Calculations on the V_{O}–Al_{Zr} pair in baddeleyite (zirconium(IV) oxide) (charge 0, spin 1/2, on the O site with 3 Zr at a mean 2.09 Å, about C1 symmetry, nucleus: Zr with 6 O at 2.04 to 2.29 Å, 3.45 Å from the atom with the most spin) with DD-PBE0 on HSE06 geometries (remark: not checked against measurements) yield a CQ(⁹¹Zr) of -51.3 MHz.